DFT results

rev-vdW-DF2 run on trigonal niobium diselenide (NbSe2) in P-3m1, no. 164, at the lattice parameters of NbS2 finished: lowest zone-center optical phonon frequency (negative if imaginary) = 159.7 cm-1
DFT-PBEsol run on monoclinic lanthanum disilicate (La2Si2O7) in P21/m, no. 11, under biaxial strain of +0.5% in the (001) plane finished: lowest zone-center optical phonon frequency (negative if imaginary) = 59.51 cm-1, average high-frequency dielectric constant = 3.380, direction-averaged n(0) = 1.838; vs lab value: unstrained La2Si2O7 (phase not stated): refractive index 1.762 (at 589 nm, greatest principal value)
DFT-PBEsol run on tetragonal KLaTi2O6 in P4/mmm, no. 123, +1.2% shear deformation between [100] and [001] finished: lowest zone-center optical phonon frequency (negative if imaginary) = 32.70 cm-1, average high-frequency dielectric constant = 6.462, direction-averaged n(0) = 2.542
MACE-MPA-0 (machine-learned potential) run on MgCdZn2S4 in P3m1 finished: lowest zone-center optical phonon frequency (negative if imaginary) = 34.42 cm-1
MACE-MPA-0 (machine-learned potential) run on Mn3Co3In2N2 in Pmmm finished: lowest zone-center optical phonon frequency (negative if imaginary) = 88.53 cm-1
PET-OMat-S (machine-learned potential) run on rhombohedral CrTiCN in R3m, no. 160 (remark: not the ground state) finished: lowest zone-center optical phonon frequency (negative if imaginary) = 137.5 cm-1
PET-OMat-S (machine-learned potential) run on cubic CeNi4Cd in F-43m, no. 216, +0.75% [001] uniaxial strain finished: lowest zone-center optical phonon frequency (negative if imaginary) = 106.3 cm-1
SevenNet-0 (machine-learned potential) run on triclinic LaMnCrIr2As12 in P-1, no. 2 finished: lowest zone-center optical phonon frequency (negative if imaginary) = 42.30 cm-1
DFT-PBEsol run on trigonal Cs5RbBr6 in P-3m1, no. 164 finished: lowest zone-center optical phonon frequency (negative if imaginary) = 20.89 cm-1, average high-frequency dielectric constant = 2.648
DFT-PBEsol run on cubic Ni4Al3Pt in Im-3m, no. 229 finished: lowest zone-center optical phonon frequency (negative if imaginary) = -82.23 cm-1
DFT-PBE run on rhombohedral KAsF6 in R-3, -1.5% uniaxial strain along [11-20] finished: lowest zone-center optical phonon frequency (negative if imaginary) = 27.38 cm-1, average high-frequency dielectric constant = 1.952, direction-averaged n(0) = 1.397
DFT-r2SCAN run on Hf2Zr3S10, sheet, -1.2% biaxial strain in its plane finished: lowest zone-center optical phonon frequency (negative if imaginary) = 26.95 cm-1
DFT-PBEsol run on Pb2SeTe in R-3m, at 1 GPa finished: lowest zone-center optical phonon frequency (negative if imaginary) = 54.90 cm-1
DFT-PBEsol run on trigonal CsAu3Se2 in P-3m1, no. 164, -2.25% biaxial strain parallel to (10-10), zero out-of-plane strain finished: lowest zone-center optical phonon frequency (negative if imaginary) = 39.57 cm-1, average high-frequency dielectric constant = 7.449, direction-averaged n(0) = 2.729
PET-OMat-S (machine-learned potential) run on hexagonal ZrTiMoC in P-6m2, no. 187 finished: lowest zone-center optical phonon frequency (negative if imaginary) = -70.34 cm-1
RPBE run on tetragonal YMoSi in P4/nmm, no. 129 finished: lowest zone-center optical phonon frequency (negative if imaginary) = 123.5 cm-1
PET-MAD-S 1.6 (machine-learned potential) run on GeBi2Te4 in I-4m2 finished: lowest zone-center optical phonon frequency (negative if imaginary) = -102.8 cm-1
SevenNet-l3i5 (machine-learned potential) run on rock-salt TiN in Fm-3m, +1.2% biaxial strain in the (001) plane finished: lowest zone-center optical phonon frequency (negative if imaginary) = 448.7 cm-1
DFT-PBE run on TiSnS4, 2D sheet, +1.5% in-plane biaxial strain finished: lowest zone-center optical phonon frequency (negative if imaginary) = -133.5 cm-1
DFT-r2SCAN run on rammelsbergite (NiAs2) in Pnnm, +3.6% uniaxial strain along [010] finished: lowest zone-center optical phonon frequency (negative if imaginary) = 122.5 cm-1
DFT-PBEsol run on SrHfP2 in R-3m, at 2 GPa finished: lowest zone-center optical phonon frequency (negative if imaginary) = 113.4 cm-1
DFT (LDA) run on monoclinic ordered Sc0.5In0.25Al0.25N in P2/m, no. 10 finished: lowest zone-center optical phonon frequency (negative if imaginary) = 151.2 cm-1, average high-frequency dielectric constant = 8.434, direction-averaged n(0) = 2.904
MACE-MPA-0 (machine-learned potential) run on HfTa8AlC6 in P-6m2 finished: lowest zone-center optical phonon frequency (negative if imaginary) = 27.83 cm-1
Tersoff (force field) run on orthorhombic ordered Ge0.375Si0.625 in Cmm2, no. 35, +0.8% [010] uniaxial strain finished: lowest zone-center optical phonon frequency (negative if imaginary) = 173.1 cm-1